HSE06 hybrid DFT run on MgZnSe₂ (space group P-4m2), substitutional As on the Mg site (As_Mg), an ordered alloy finished: emission linewidth at 300 K for hole capture by the 0 charge state = 0.54 eV
r2SCAN+rVV10 run on initially bare NiSi(010) surface (Pnma, shortest axis b) at an adsorbed F coverage of 28.3 nm⁻², 1.13 nm² cell (remark: a rebuilt layer, which a real surface needn't reach; from a provisional projection; the starting surface has a lower form) finished: ICOHP_avg,before of retained Ni–Si back bonds for surface Ni that ends up bonded to 2 added F = -2.03 eV, mean ICOHP of the intact Ni–Si back bonds after modification, for surface Ni bonded to 2 added F = -2.41 eV
PBEsol on r2SCAN+rVV10 geometries run on shorted capacitor of polar (Pca21) Hf0.5Zr0.5O2 (001) on Ti-ended TiN(111) and under Pd(111), 8 cation planes thick, ordered alloy, rock-salt TiN and fcc Pd strained to fit the film, abrupt single-domain model, polarization counted from cubic fluorite, at the top electrode (remark: the same calculation in r2SCAN+rVV10 missed its lab check; the top electrode is strained by up to 5.4%; includes any change in the interface's bonding) finished: Δφ_Bn on switching P from pointing toward the electrode to pointing away from it = -1.21 eV
r2SCAN meta-GGA run on Ru₂Al₃ (space group I4/mmm), Os diffusing by the vacancy mechanism, on Al's site, paired with a vacancy of Al (remark: in the lowest pair an atom of Ru has filled the Al vacancy and left its own site empty) finished: magnetic moment of Os in the lowest-energy state = 0 Bohr magnetons, defect-induced volume change upon relaxation, lowest-energy state = -3.6 Å3, closest Os-Ru contact in the lowest-energy structure = 2.53 Å, closest Os-Al contact in the lowest-energy structure = 2.55 Å
transition-state theory with Eckart tunneling on ωB97M-V//ωB97X-D3(BJ) run on bimolecular gas-phase exchange AlH(CH₃)₂ + BBr₃ → AlH(CH₃)Br + BBr₂CH₃ (remark: not checked against measurements; overstated, as the saddle lies below the reactants) finished: base-10 logarithm of the limiting high-pressure rate constant k_∞ in cm³ molecule⁻¹ s⁻¹ at 100 °C = -16.2, base-10 logarithm of the limiting high-pressure rate constant k_∞ in cm³ molecule⁻¹ s⁻¹ at 200 °C = -15.9, base-10 logarithm of the limiting high-pressure rate constant k_∞ in cm³ molecule⁻¹ s⁻¹ at 300 °C = -15.7, base-10 logarithm of the limiting high-pressure rate constant k_∞ in cm³ molecule⁻¹ s⁻¹ at 400 °C = -15.5
r2SCAN+rVV10 run on orthorhombic Hf₀.₅Zr₀.₅O₂ (space group Pbca, antipolar), clamped to the polar phase's (101) plane at +3% biaxial strain, in its own lowest orientation, one quasi-random Hf16Zr16O64 cell finished: mean Bader charge on Hf atoms = 2.73 e, mean Bader charge on Zr atoms = 2.69 e, mean Bader charge on O atoms = -1.36 e
HSE06 on r2SCAN geometries run on amorphous In-Ga-Zn oxide (In:Ga:Zn = 3:1:1), O atom (bonded to 4 In; 3.17 Å from the defect) at an O vacancy (charge +2; the missing O was bonded to 2 In and 1 Ga; nearest metals Ga at 2.1 Å, In at 2.2 Å, In at 2.3 Å, In at 3.1 Å and Zn at 3.4 Å) (remark: such values missed their lab check; a learned potential made the glass) finished: NQCC C_Q for ¹⁷O = 1.80 MHz
r2SCAN+rVV10 run on OH- and NH-covered beta-phase Si₃N₄(0001) (6.0 and 6.0 per nm², respectively), C atom (in C12H33N4Zr; bonded to 3 H and C; C-C 1.53 Å; one of 3 alike) of reacted Zr(NEtMe)4 (turned into C12H33N4Zr (with H from the slab, on O)), coverage 0.67 per nm² (remark: the surface is metastable, as it has a lower form; other products may be lower) finished: C-H bond distance = 1.09 Å, vertical offset Δz from the highest non-H atom of the pre-adsorption surface = 6.4 Å
r2SCAN+rVV10 run on low-cristobalite SiO₂(101) (single-silanol coverage: 4.9 nm⁻²), band of the antisymmetric C-H stretch of CH3 bonded to N (the higher in wavenumber of 2 such; 3 modes per cell) at the reacting site after the step O-SiMe3* + ZrCp(NMe2)3 → O-Zr(C5H5)(NMe2)2* + SiMe3(NMe2) (earlier: SiMe3(NMe2) binds at O-H and loses NMe2 as HNMe2), 1.6 nm² cell (remark: not checked against measurements; the product may have lower forms) finished: infrared intensity per cell for polarization perpendicular to the surface = 5.2 km/mol
RPBE on rescaled r2SCAN geometries run on copper (Cu) (space group Fm-3m), pair of substitutional Mn and P atoms on the Cu sublattice, 108-site supercell (remark: not checked against measurements; only an order of magnitude, with no vibrational entropy) finished: log10 of the equilibrium association constant K = [XY]/([X][Y]) in dilute solution at 100 °C (pair and free-solute concentrations per host atom) = 2.5, log10 of the equilibrium association constant K = [XY]/([X][Y]) in dilute solution at 400 °C (pair and free-solute concentrations per host atom) = 2.0
PBEsol on HSE06 geometries run on C-type yttrium(III) oxide, complex formed by substitutional Ge on the Y site and a native O interstitial (Ge_Y–Oᵢ), charge 0, spin 1/2, on the Y site with 6 O at a mean 2.28 Å, about C1 symmetry (remark: this charge is never the stable one) finished: total net spin on germanium atoms = 0.01 electrons, total net spin on oxygen atoms = 1.01 electrons, total net spin on yttrium atoms = -0.02 electrons
CCSD(T)//ωB97X-D3(BJ) run on gas-phase electron-impact dissociative ionization e + Ni(C₂H₄)(CO)₂ → Ni(CO)₂⁺ + C₂H₄ + 2e (remark: not checked against measurements; a large triples correction) finished: thermochemical reaction threshold ΔE(0 K) = 9.36 eV
r2SCAN on HSE06 geometries run on 4H-silicon carbide (space group P6₃mc), complex formed by substitutional Be on the Si site and substitutional Cl on the C site (Be_Si–Cl_C), 4H polytype, charge 0, spin 1/2, on the hexagonal site of C and the quasi-cubic site of Si, about C1 symmetry, nucleus: C with 4 Si at 1.86 to 1.90 Å, 4.38 Å from the atom with the most spin finished: Voronoi atomic spin population ρ = 0.013 electrons
ωB97M-V/SMD//B3LYP-D4 run on H₃PO₄-mediated scission of the Si–O bond of Si(C₆H₅)(OH)₂-OSiH₃, a cluster model of a low-κ film or a silane monolayer, in water, 3 further explicit waters, etchant at 1 mol/L, associative path (remark: this method missed its lab check) finished: electronic energy of the product complex relative to the isolated reactants = -50.9 kJ mol⁻¹
r2SCAN+rVV10 run on antipolar orthorhombic (Pbca) Hf0.5Zr0.5O2 with Y on 12.5% of the cation sites and Mo on 6.25% of the cation sites, stress-free, one quasi-random Hf13Zr13Y4Mo2O64 cell finished: mean Bader charge on Y atoms = 2.25 e, mean Bader charge on Hf atoms = 2.73 e, mean Bader charge on Zr atoms = 2.69 e, mean Bader charge on Mo atoms = 2.84 e, mean Bader charge on O atoms = -1.33 e
r2SCAN-D4/SMD//B3LYP-D4 run on the aqueous cleavage of the Zn-O bond of Zn(OH)(H2O)2-OIn(OH)2(H2O) (a cluster model of an oxide of In, Ga, Zn or Sn, such as IGZO or ITO) by HF, 3 further explicit waters, etchant at 1 mol/L, a path on which the metal first binds the new group (remark: this method missed its lab check; the metal has fewer neighbors than in many solids, so may react far more easily than its film; the metal may hold too few waters; ωB97M-V's barriers on metals are below measured ones; forms with a further bridge, which can be much lower, were left out) finished: Δ‡G at 25 °C (greatest increase from the reactants or any preceding local minimum) = 36.8 kJ mol⁻¹, log10(k_Eyring/s⁻¹) per bond at 25 °C with 1 mol/L etchant = 6.3